## cubic MoKO3 in #221, wavelength: 1064, thickness: 10
r²SCAN results
smallest principal plasma frequency ħω_p: 5.08 eV
width of the transparency window above the lowest plasmon: 1.18 eV
reflectivity R(λ = 1064 nm): 94 %
−ε′/ε″ (1064 nm): 8.28
lightness L*: 53
color coordinate a*: 68